- transition state of the gas-phase silylation Ni(dmap)2 + SiH2Cl2 → Ni(SiHCl2)(dmap) + Hdmap, singlet path; Hdmap: 1-dimethylamino-2-propanol, dmap: 1-dimethylamino-2-propoxide: ωB97X-D3(BJ) (remark: spin-contaminated) length of the Ni-O bond being cleaved 1.96 Å, Mayer bond order for the Ni-O bond being cleaved 0.94, length of the H-Si bond being cleaved 2.94 Å, Mayer bond order for the H-Si bond being cleaved 0.00, length of the forming Ni–Si bond 3.69 Å, Ni–Si Mayer bond order (forming bond) 0.04